First-principles data

C12H6O2S2 (space group P21/c)
functional: r2SCAN+rVV10
Bader volume averaged over C sites: 10.7 Å³
Bader volume averaged over H sites: 6.3 Å³
Bader volume averaged over O sites: 14.9 Å³
Bader volume averaged over S sites: 22.1 Å³

tetragonal Ca2FeRuB2 (space group P-4m2)
functional: r2SCAN+rVV10
Bader volume averaged over Ca sites: 20.3 Å³
Bader volume averaged over Fe sites: 11.9 Å³
Bader volume averaged over Ru sites: 17.5 Å³
Bader volume averaged over B sites: 17.1 Å³

Ca3MoO6 (space group P21/c)
functional: DFT (r2SCAN)
Bader volume averaged over Ca sites: 11.6 Å³
Bader volume averaged over Mo sites: 8.3 Å³
Bader volume averaged over O sites: 14.1 Å³

rhombohedral Ba3Pd2Pt7 (space group R-3m)
functional: DFT (r2SCAN)
Bader volume averaged over Ba sites: 21.9 Å³
Bader volume averaged over Pd sites: 17.1 Å³
Bader volume averaged over Pt sites: 20.4 Å³